Computed values

According to r²SCAN+rVV10, a surface Zn atom (bonded to 3 O, and to N of the adsorbate; 1.2 Å below the adsorbate-free surface's top heavy atom) beside reacted Ti(NMe2)4 (split into C6H18N3Ti (on O and Zn) and C2H6N (on Ga)) on bare amorphous InGaZnO4 (coverage 0.86 per nm²) (remark: one small patch, and a learned potential made the glass; other products may be lower) has a minimum Zn–O bond length of 1.88 Å, a longest Zn–O bond length of 2.14 Å and a length of the Zn-N bond to the adsorbed species of 2.10 Å.
According to r²SCAN+rVV10, a surface Zn atom (bonded to 3 O; 1.0 Å below the adsorbate-free surface's top heavy atom) beside the adsorbed product of the step Hf(NEtMe)4 → Hf(NEtMe)3* + NEtMe* on clean wurtzite ZnO(10-10) (coverage 0.75 per nm²) (remark: the product may have lower forms) has a minimum Zn–O bond length of 1.84 Å and a longest Zn–O bond length of 1.93 Å.